NaCl(110)/Bi2O2Se(112) interface, coincidence cell 3 by r2SCAN+rVV10 -> ideal work of separation (W_sep) 0.621 J/m², shortest nearest-neighbor distance across the interface 2.45 Å, interface dipole 0.560 eV